Computed values

At the TPSS level, a neutral vacancy on the Ti sublattice (VTi) in AlB2-type titanium diboride (supercell of 24 atoms) shows an electronic density of states near the Fermi level (within about 0.4 eV) of 0.196 states/eV per atom.
According to rev-vdW-DF2, the (010) surface of Ga3Al2AsSb4 (Cm) (4.3 Å film) has an E_vac − E_CBM of 3.77 eV.